First-principles data

monoclinic gallium oxide, nearest-neighbor S_O–Be_Ga pair, charge +1, on the Ga site with 4 O at 1.84 to 1.87 Å and the O site with 3 Ga at 1.84 to 1.94 Å, atom: S with 1 O at 1.71 Å, 1 Be at 2.14 Å and 2 Ga at 2.34 to 2.61 Å, part of the defect
functional: HSE06 ΔSCF on r2SCAN geometries
remark: such values missed their lab check, which had only other elements
core-level S 2p binding-energy shift (relative to S on O's site at charge 0): 2.30 eV

wurtzite AlN in P63mc, B on Al's site next to S on N's site, charge -1, atom: S with 3 Al at 2.17 to 2.20 Å and 1 B at 2.72 Å, part of the defect
functional: PBEsol ΔSCF on r2SCAN geometries
remark: such values missed their lab check, which had only other elements
core-level S 2p binding-energy shift (relative to S on N's site at charge +1): -1.84 eV

amorphous SiO2 on monolayer MoS2, S atom (bonded to 3 Mo at 2.36 to 2.37 Å; 0.7 Å from the defect's centre; 1.7 Å into the monolayer MoS2 from the interface) at an S vacancy (charge -1; spin moment 1 μB; 1.5 Å into the monolayer MoS2 from the interface) in a stack
functional: HSE06 ΔSCF on HSE06+D3(BJ) geometries
remark: atoms' shifts narrowly missed their lab check; one small model of the interface; the mean of any spin-split line; includes a wider rearrangement of the stack; atoms move off their sites
core-level S 2p binding-energy shift (relative to the mean line inside the monolayer MoS2 without the defect): -0.41 eV